First-principles data

| Compound | System | Method | Remark | IR intensity per cell with the field normal to the surface [km/mol] |
|---|---|---|---|---|
| OH-terminated α-cristobalite SiO2(101) with 4.9 single Si-OH groups per nm² | band of the Si-O stretch of OH bonded to Si (mixed with the bend of OH bonded to Si; antisymmetric Si-O stretch of OH bonded to Si; 5 modes per cell) at the reacting site before the step Si-O-H* + HfCl4 → Si-O-HfCl3* + HCl (earlier: SiCl4 binds at O-H and loses Cl as HCl, then H2O replaces the grafted group's Cl with OH, releasing HCl (three times)), A_cell = 1.6 nm² | rev-vdW-DF2 | not checked against measurements | 300 |